Compound; System; Theory; Hole mass (harmonic mean over directions) [m_e]
WMoO6; sheet, -0.8% biaxial strain in its plane; GLLB-SC; 1.256